Relaxed structures from a DFT study of an adatom of F on the Se face on free-standing monolayer WSSe (Janus 2H)

They can include metastable forms and reference structures, such as a clean host or a free molecule. Learned potentials proposed many of the starting structures, and made any amorphous part.

A slab (FS36Se36W36, charge +1), relaxed in HSE06:
109
Lattice="19.3317 0 0 -9.6658 16.7417 0 0 0 19" pbc="T T F"
F 8.058 15.809 7.145
Se 0.021 1.891 8.609
Se 3.24 1.862 8.621
Se 6.456 1.857 8.619
Se 9.67 1.857 8.619
Se 12.886 1.861 8.622
Se 16.105 1.89 8.609
Se 4.844 4.648 8.619
Se 8.063 4.646 8.621
Se 11.282 4.648 8.619
Se -1.603 4.654 8.625
Se 1.626 4.66 8.617
Se 14.5 4.66 8.617
Se -3.213 7.439 8.62
Se 0.008 7.439 8.621
Se 3.23 7.436 8.621
Se 6.452 7.432 8.619
Se 9.674 7.432 8.619
Se 12.897 7.436 8.62
Se -4.821 10.225 8.62
Se -1.603 10.226 8.623
Se 1.616 10.225 8.621
Se 4.832 10.214 8.617
Se 8.063 10.215 8.621
Se 11.294 10.214 8.617
Se -6.429 13.013 8.624
Se -3.211 13.014 8.62
Se 0.006 13.014 8.621
Se 3.223 13.013 8.625
Se 6.428 12.988 8.609
Se 9.698 12.988 8.608
Se -8.01 15.801 8.608
Se -4.809 15.806 8.617
Se -1.603 15.806 8.62
Se 1.604 15.806 8.617
Se 4.804 15.801 8.609
Se 8.063 15.807 8.889
W 0.098 0.048 10.32
W 16.028 0.047 10.32
W -1.603 2.783 10.315
W 1.623 2.802 10.313
W 4.848 2.789 10.315
W 8.063 2.786 10.315
W 11.278 2.789 10.315
W 14.503 2.802 10.313
W -3.219 5.581 10.315
W 0.013 5.581 10.315
W 3.235 5.578 10.316
W 6.453 5.575 10.316
W 9.673 5.576 10.315
W 12.892 5.578 10.315
W -4.824 8.367 10.316
W -1.603 8.366 10.317
W 1.619 8.366 10.316
W 4.841 8.361 10.316
W 8.063 8.359 10.315
W 11.285 8.361 10.315
W -6.434 11.15 10.315
W 3.229 11.15 10.316
W 6.44 11.145 10.313
W 9.687 11.145 10.313
W -3.214 11.157 10.317
W 0.008 11.157 10.317
W 8.063 13.843 10.32
W -8.049 13.948 10.314
W -4.818 13.949 10.315
W -1.603 13.946 10.316
W 1.612 13.949 10.315
W 4.843 13.948 10.315
W -6.42 16.732 10.313
W -3.21 16.74 10.315
W 0.004 16.74 10.315
W 3.214 16.732 10.313
S 3.236 1.859 11.836
S 6.455 1.858 11.843
S 9.671 1.858 11.843
S 12.89 1.859 11.837
S -1.603 4.648 11.837
S 4.844 4.647 11.844
S 8.063 4.646 11.843
S 11.282 4.647 11.843
S 1.625 4.655 11.844
S 14.501 4.655 11.844
S -3.215 7.437 11.844
S 0.009 7.437 11.844
S 3.231 7.436 11.843
S 6.453 7.433 11.844
S 9.674 7.433 11.843
S 12.896 7.436 11.842
S -4.824 10.225 11.844
S -1.603 10.226 11.843
S 1.618 10.225 11.844
S 4.837 10.217 11.844
S 8.063 10.219 11.836
S 11.29 10.217 11.843
S -6.434 13.016 11.836
S -3.212 13.017 11.844
S 0.007 13.017 11.844
S 3.228 13.016 11.837
S -4.814 15.808 11.843
S -1.603 15.807 11.843
S 1.608 15.808 11.844
S 8.064 15.807 11.773
S 0.023 1.881 11.855
S 16.103 1.881 11.855
S 6.437 12.991 11.855
S 9.689 12.991 11.854
S -8.017 15.807 11.854
S 4.812 15.807 11.855

A slab (FS36Se36W36, net moment 1 μB), relaxed in HSE06:
109
Lattice="19.3317 0 0 -9.6658 16.7417 0 0 0 19" pbc="T T F"
F 8.846 15.356 6.995
Se -0.008 1.871 8.764
Se 3.218 1.861 8.775
Se 6.438 1.864 8.781
Se 9.658 1.866 8.783
Se 12.877 1.867 8.785
Se 16.094 1.87 8.78
Se -1.621 4.656 8.775
Se 1.605 4.657 8.772
Se 4.827 4.654 8.776
Se 8.049 4.654 8.781
Se 11.268 4.655 8.783
Se 14.488 4.657 8.781
Se -3.23 7.445 8.779
Se -0.008 7.446 8.774
Se 3.216 7.445 8.774
Se 6.439 7.445 8.776
Se 9.66 7.445 8.781
Se 12.88 7.445 8.782
Se -4.838 10.234 8.779
Se -1.618 10.235 8.778
Se 1.603 10.236 8.774
Se 4.825 10.234 8.772
Se 8.052 10.235 8.775
Se 11.274 10.232 8.779
Se -6.445 13.022 8.777
Se -3.227 13.025 8.779
Se -0.007 13.027 8.779
Se 3.212 13.027 8.775
Se 6.431 13.023 8.764
Se 9.673 13.01 8.768
Se -8.041 15.812 8.768
Se -4.835 15.814 8.779
Se -1.618 15.816 8.782
Se 1.6 15.818 8.781
Se 4.817 15.821 8.78
Se 8.069 15.804 8.783
W 0.002 -0.001 10.451
W 3.218 0.001 10.472
W 6.437 0.004 10.475
W 9.657 0.005 10.477
W 12.876 0.005 10.477
W 16.083 0.016 10.485
W 1.602 2.795 10.463
W 4.825 2.795 10.471
W 8.046 2.795 10.476
W 11.267 2.796 10.478
W 14.489 2.799 10.477
W 17.714 2.792 10.465
W -0.006 5.585 10.467
W 3.215 5.585 10.467
W 6.436 5.586 10.472
W 9.658 5.586 10.476
W 12.879 5.586 10.477
W 16.102 5.585 10.472
W -1.617 8.374 10.47
W 1.605 8.375 10.467
W 4.826 8.375 10.467
W 8.047 8.376 10.471
W 11.27 8.375 10.475
W 14.493 8.375 10.474
W -3.227 11.165 10.473
W -0.006 11.165 10.47
W 3.215 11.165 10.467
W 6.436 11.168 10.463
W 9.663 11.164 10.472
W 12.883 11.164 10.473
W -4.837 13.954 10.473
W -1.617 13.955 10.474
W 1.603 13.956 10.472
W 4.829 13.957 10.465
W 8.057 13.95 10.451
W 11.273 13.954 10.466
S -0.006 1.859 11.985
S 3.21 1.865 11.994
S 6.434 1.865 12
S 9.656 1.865 12.003
S 12.879 1.866 12.004
S 16.102 1.871 12.005
S -1.615 4.652 11.992
S 1.603 4.653 11.992
S 4.824 4.656 11.996
S 8.045 4.657 12.001
S 11.268 4.657 12.003
S 14.492 4.659 12.002
S -3.226 7.445 11.999
S -0.005 7.444 11.994
S 3.215 7.445 11.993
S 6.435 7.447 11.996
S 9.657 7.447 12
S 12.881 7.447 12.002
S -4.838 10.235 12
S -1.615 10.234 11.997
S 1.606 10.234 11.994
S 4.827 10.237 11.992
S 8.045 10.239 11.994
S 11.272 10.236 12
S -6.451 13.026 11.997
S -3.227 13.024 12
S -0.005 13.024 11.999
S 3.219 13.025 11.992
S 6.442 13.028 11.985
S 9.66 13.03 11.993
S -8.065 15.813 11.993
S -4.839 15.814 12
S -1.619 15.815 12.002
S 1.601 15.814 12.002
S 4.82 15.814 12.005
S 8.051 15.814 11.983

A slab (FS36Se36W36, charge -1), relaxed in HSE06:
109
Lattice="19.3317 0 0 -9.6658 16.7417 0 0 0 19" pbc="T T F"
F 9.653 14.889 7.01
Se 9.66 13.031 8.741
Se -8.067 15.812 8.741
Se 8.054 15.812 8.74
Se -0.007 1.858 8.758
Se 3.211 1.851 8.771
Se 6.434 1.862 8.772
Se 9.659 1.864 8.77
Se 12.885 1.862 8.772
Se 16.108 1.851 8.772
Se -1.618 4.651 8.763
Se 1.605 4.65 8.762
Se 4.826 4.65 8.767
Se 8.048 4.654 8.77
Se 11.27 4.654 8.77
Se 14.493 4.65 8.768
Se -3.23 7.444 8.763
Se -0.007 7.444 8.76
Se 3.217 7.444 8.763
Se 6.441 7.447 8.767
Se 9.659 7.449 8.772
Se 12.878 7.447 8.768
Se -4.843 10.237 8.763
Se -1.618 10.235 8.76
Se 1.605 10.235 8.76
Se 4.83 10.237 8.763
Se 8.057 10.245 8.772
Se 11.261 10.245 8.772
Se -6.455 13.028 8.759
Se -3.232 13.027 8.763
Se -0.007 13.027 8.763
Se 3.218 13.027 8.763
Se 6.443 13.029 8.758
Se -4.853 15.818 8.772
Se -1.621 15.817 8.768
Se 1.608 15.817 8.768
Se 4.84 15.818 8.772
W 8.058 13.961 10.443
W 11.261 13.961 10.444
W 9.66 16.734 10.443
W 3.207 -0.001 10.474
W 6.434 0.001 10.463
W 9.659 0.002 10.46
W 12.884 0.001 10.463
W 16.111 -0.001 10.473
W 1.602 2.793 10.457
W 4.823 2.793 10.463
W 8.047 2.794 10.463
W 11.271 2.793 10.463
W 14.496 2.793 10.463
W 17.717 2.793 10.457
W -0.007 5.585 10.454
W 3.214 5.585 10.457
W 6.436 5.585 10.46
W 9.659 5.586 10.463
W 12.883 5.585 10.461
W 16.105 5.584 10.457
W -1.617 8.375 10.453
W 1.604 8.375 10.453
W 4.825 8.376 10.457
W 8.048 8.379 10.463
W 11.271 8.378 10.463
W 14.493 8.376 10.457
W -3.228 11.165 10.454
W -0.007 11.165 10.453
W 3.215 11.165 10.454
W 6.437 11.168 10.457
W 9.659 11.174 10.474
W 12.882 11.167 10.458
W -4.841 13.954 10.458
W -1.618 13.954 10.457
W 1.605 13.954 10.457
W 4.828 13.953 10.457
S -0.007 1.857 11.977
S 3.208 1.869 11.99
S 6.435 1.863 11.988
S 9.659 1.862 11.987
S 12.884 1.863 11.988
S 16.111 1.868 11.989
S -1.614 4.655 11.981
S 1.601 4.655 11.981
S 4.823 4.656 11.985
S 8.046 4.655 11.987
S 11.272 4.655 11.987
S 14.495 4.656 11.986
S -3.226 7.446 11.981
S -0.006 7.445 11.979
S 3.213 7.446 11.981
S 6.434 7.447 11.985
S 9.659 7.447 11.988
S 12.884 7.447 11.986
S -4.838 10.237 11.982
S -1.617 10.234 11.979
S 1.604 10.234 11.979
S 4.824 10.237 11.981
S 8.041 10.239 11.99
S 11.277 10.239 11.99
S -6.456 13.028 11.978
S -3.229 13.022 11.982
S -0.007 13.023 11.981
S 3.217 13.022 11.981
S 6.443 13.029 11.977
S 9.659 13.038 11.985
S -8.073 15.809 11.985
S -4.84 15.807 11.99
S -1.618 15.812 11.986
S 1.605 15.812 11.986
S 4.827 15.807 11.989
S 8.059 15.809 11.984

A slab (FS36Se36W36, charge +1), relaxed in rev-vdW-DF2:
109
Lattice="19.4273 0 0 -9.7137 16.8245 0 0 0 19" pbc="T T F"
F 8.098 15.891 7.094
Se 0.012 1.902 8.625
Se 3.247 1.875 8.635
Se 6.479 1.871 8.631
Se 9.711 1.871 8.631
Se 12.943 1.875 8.634
Se 16.178 1.903 8.624
Se -1.619 4.681 8.637
Se 1.625 4.686 8.63
Se 4.86 4.675 8.631
Se 8.095 4.673 8.632
Se 11.329 4.675 8.631
Se 14.564 4.686 8.63
Se -3.237 7.48 8.632
Se 0 7.48 8.632
Se 3.238 7.478 8.632
Se 6.476 7.474 8.631
Se 9.714 7.474 8.631
Se 12.952 7.478 8.632
Se -4.854 10.28 8.632
Se -1.619 10.282 8.634
Se 1.616 10.28 8.632
Se 4.849 10.27 8.63
Se 8.095 10.272 8.634
Se 11.34 10.27 8.63
Se -6.469 13.082 8.636
Se -3.235 13.084 8.632
Se -0.002 13.084 8.632
Se 3.231 13.082 8.636
Se 6.453 13.059 8.624
Se 9.737 13.059 8.624
Se -8.06 15.884 8.625
Se -4.843 15.889 8.63
Se -1.619 15.89 8.632
Se 1.605 15.889 8.63
Se 4.823 15.883 8.624
Se 8.095 15.89 8.903
W 6.48 0.003 10.349
W 9.71 0.003 10.349
W 1.622 2.819 10.349
W 4.863 2.808 10.348
W 8.095 2.805 10.348
W 11.327 2.808 10.348
W 14.567 2.819 10.349
W 0.005 5.612 10.349
W 3.243 5.61 10.349
W 6.477 5.608 10.348
W 9.713 5.608 10.348
W 12.947 5.61 10.349
W 16.184 5.612 10.349
W -4.857 8.412 10.349
W -1.619 8.412 10.35
W 1.619 8.412 10.349
W 4.858 8.407 10.348
W 8.095 8.405 10.348
W 11.332 8.407 10.349
W -3.238 11.217 10.35
W 0 11.217 10.35
W 3.237 11.21 10.349
W 6.465 11.206 10.349
W 9.725 11.206 10.349
W 12.953 11.21 10.349
W -4.851 14.023 10.349
W -1.619 14.021 10.349
W 1.613 14.023 10.349
W -6.461 16.82 10.349
W 3.224 16.82 10.349
W 0.083 0.048 10.358
W 16.107 0.048 10.358
W -1.619 2.802 10.35
W 8.095 13.926 10.358
W -8.096 14.021 10.35
W 4.858 14.021 10.35
S 8.095 15.89 11.848
S 0.012 1.894 11.906
S 3.244 1.873 11.887
S 6.479 1.872 11.892
S 9.711 1.872 11.892
S 12.946 1.873 11.887
S 16.178 1.893 11.906
S -1.619 4.677 11.887
S 1.625 4.682 11.892
S 4.861 4.675 11.892
S 8.095 4.674 11.891
S 11.329 4.675 11.892
S 14.565 4.682 11.892
S -3.239 7.479 11.892
S 0.001 7.479 11.892
S 3.239 7.477 11.891
S 6.477 7.474 11.892
S 9.713 7.474 11.892
S 12.951 7.477 11.891
S -4.856 10.28 11.892
S -1.619 10.282 11.891
S 1.618 10.28 11.892
S 4.853 10.272 11.892
S 8.095 10.275 11.887
S 11.337 10.272 11.892
S -6.473 13.084 11.886
S -3.236 13.086 11.892
S -0.002 13.086 11.892
S 3.235 13.084 11.887
S 6.461 13.063 11.906
S 9.729 13.064 11.906
S -8.068 15.888 11.906
S -4.846 15.891 11.892
S -1.619 15.891 11.891
S 1.609 15.891 11.892
S 4.83 15.888 11.906

A slab (FS36Se36W36, net moment 1 μB), relaxed in rev-vdW-DF2:
109
Lattice="19.4273 0 0 -9.7137 16.8245 0 0 0 19" pbc="T T F"
F 9.709 14.957 7.007
Se -0.006 1.867 8.716
Se 3.229 1.858 8.735
Se 6.467 1.871 8.733
Se 9.708 1.874 8.728
Se 12.95 1.871 8.732
Se 16.187 1.858 8.735
Se -1.625 4.671 8.724
Se 1.613 4.671 8.724
Se 4.851 4.673 8.726
Se 8.09 4.676 8.728
Se 11.326 4.676 8.728
Se 14.565 4.673 8.726
Se -3.246 7.479 8.722
Se -0.006 7.481 8.718
Se 3.235 7.479 8.722
Se 6.473 7.483 8.726
Se 9.708 7.485 8.733
Se 12.943 7.482 8.726
Se -4.867 10.288 8.724
Se -1.625 10.285 8.718
Se 1.613 10.285 8.718
Se 4.856 10.288 8.724
Se 8.1 10.295 8.735
Se 11.316 10.295 8.735
Se -6.487 13.092 8.717
Se -3.248 13.092 8.724
Se -0.006 13.092 8.722
Se 3.237 13.092 8.724
Se 6.475 13.092 8.716
Se 9.708 13.097 8.709
Se -8.107 15.889 8.709
Se -4.876 15.897 8.735
Se -1.628 15.895 8.726
Se 1.616 15.895 8.726
Se 4.866 15.898 8.735
Se 8.096 15.889 8.709
W 6.47 -0.001 10.446
W 9.708 0.003 10.442
W 12.947 -0.001 10.446
W 1.609 2.802 10.44
W 4.847 2.809 10.446
W 8.088 2.807 10.444
W 11.328 2.807 10.444
W 14.569 2.809 10.446
W 17.807 2.801 10.44
W -0.006 5.615 10.435
W 3.232 5.611 10.438
W 6.47 5.612 10.442
W 9.708 5.612 10.444
W 12.946 5.612 10.442
W 16.185 5.611 10.438
W -1.625 8.415 10.434
W 1.614 8.415 10.434
W 4.852 8.417 10.438
W 8.086 8.418 10.446
W 11.33 8.418 10.446
W 14.565 8.416 10.438
W -3.24 11.218 10.436
W -0.006 11.22 10.433
W 3.229 11.218 10.435
W 6.473 11.226 10.44
W 12.943 11.226 10.44
W -4.869 14.023 10.44
W -1.626 14.023 10.438
W 1.614 14.023 10.438
W 4.858 14.023 10.44
W 8.094 14.027 10.43
W 11.322 14.027 10.43
W 9.708 16.822 10.43
W 3.23 0.002 10.465
W 16.186 0.002 10.465
W 9.708 11.222 10.465
S -0.006 1.871 11.981
S 3.23 1.878 11.993
S 6.469 1.872 11.985
S 9.708 1.872 11.985
S 12.948 1.872 11.985
S 16.187 1.878 11.993
S -1.621 4.676 11.978
S 1.609 4.676 11.978
S 4.849 4.681 11.984
S 8.089 4.677 11.985
S 11.327 4.677 11.985
S 14.567 4.681 11.984
S -3.242 7.481 11.978
S -0.006 7.484 11.977
S 3.231 7.482 11.978
S 6.465 7.48 11.984
S 9.708 7.483 11.986
S 12.951 7.48 11.984
S -4.861 10.288 11.978
S -1.622 10.283 11.977
S 1.61 10.283 11.977
S 4.85 10.288 11.978
S 8.083 10.284 11.993
S 11.333 10.284 11.993
S -6.483 13.09 11.982
S -3.246 13.086 11.978
S -0.006 13.088 11.978
S 3.235 13.086 11.978
S 6.472 13.09 11.982
S 9.708 13.103 11.987
S -8.112 15.886 11.987
S -4.859 15.888 11.993
S -1.622 15.889 11.984
S 1.611 15.889 11.984
S 4.848 15.888 11.993
S 8.101 15.886 11.987

A slab (FS36Se36W36, charge -1), relaxed in rev-vdW-DF2:
109
Lattice="19.4273 0 0 -9.7137 16.8245 0 0 0 19" pbc="T T F"
F 9.721 14.958 6.98
Se 9.713 13.094 8.733
Se -8.102 15.886 8.733
Se 8.102 15.886 8.733
Se -0.001 1.862 8.752
Se 3.232 1.857 8.765
Se 6.471 1.867 8.765
Se 9.713 1.869 8.763
Se 12.955 1.867 8.765
Se 16.195 1.856 8.765
Se -1.619 4.67 8.758
Se 1.618 4.67 8.757
Se 4.855 4.67 8.761
Se 8.094 4.674 8.763
Se 11.333 4.674 8.764
Se 14.572 4.67 8.762
Se -3.239 7.477 8.758
Se -0.001 7.477 8.756
Se 3.238 7.477 8.757
Se 6.478 7.48 8.761
Se 9.713 7.482 8.765
Se 12.949 7.481 8.762
Se -4.86 10.284 8.758
Se -1.62 10.282 8.756
Se 1.619 10.282 8.755
Se 4.859 10.284 8.757
Se 8.103 10.293 8.765
Se 11.324 10.293 8.766
Se -6.483 13.089 8.752
Se -3.242 13.087 8.757
Se -0.001 13.087 8.758
Se 3.241 13.087 8.757
Se 6.482 13.09 8.751
Se -4.871 15.891 8.765
Se -1.623 15.89 8.761
Se 1.622 15.891 8.761
Se 4.871 15.892 8.765
W -1.617 2.803 10.472
W 1.616 2.803 10.472
W 4.852 2.803 10.478
W 8.093 2.803 10.477
W 11.334 2.803 10.477
W 14.574 2.803 10.478
W -3.236 5.608 10.473
W 0 5.609 10.471
W 3.235 5.608 10.473
W 6.473 5.609 10.475
W 9.713 5.61 10.477
W 12.953 5.609 10.476
W -4.856 8.414 10.473
W -1.619 8.413 10.471
W 1.618 8.413 10.47
W 4.855 8.414 10.472
W 8.093 8.416 10.478
W 11.334 8.416 10.479
W -6.476 11.219 10.472
W -3.237 11.216 10.471
W 0 11.216 10.47
W 3.237 11.216 10.47
W 6.475 11.219 10.472
W 9.713 11.225 10.489
W -4.86 14.018 10.472
W -1.62 14.018 10.473
W 1.619 14.018 10.472
W 4.859 14.018 10.472
W 8.104 14.026 10.459
W 11.322 14.026 10.459
W -6.483 16.82 10.489
W -3.241 16.821 10.478
W 0 16.822 10.475
W 3.241 16.821 10.478
W 6.483 16.82 10.489
W 9.713 16.813 10.459
S 0 1.862 12.008
S 3.23 1.874 12.02
S 6.473 1.868 12.017
S 9.713 1.867 12.017
S 12.954 1.868 12.018
S 16.196 1.873 12.02
S -1.616 4.673 12.013
S 1.616 4.673 12.012
S 4.853 4.675 12.016
S 8.093 4.674 12.017
S 11.334 4.674 12.017
S 14.573 4.675 12.016
S -3.236 7.479 12.013
S 0 7.478 12.012
S 3.236 7.479 12.012
S 6.472 7.48 12.016
S 9.713 7.481 12.018
S 12.954 7.479 12.017
S -4.856 10.284 12.013
S -1.618 10.281 12.012
S 1.618 10.281 12.011
S 4.855 10.284 12.012
S 8.087 10.286 12.02
S 11.34 10.286 12.02
S -6.482 13.089 12.008
S -3.24 13.083 12.013
S 0 13.083 12.013
S 3.239 13.083 12.012
S 6.481 13.089 12.008
S 9.713 13.098 12.015
S -8.105 15.884 12.015
S -4.857 15.881 12.02
S -1.619 15.886 12.016
S 1.619 15.886 12.016
S 4.856 15.881 12.02
S 8.105 15.884 12.015
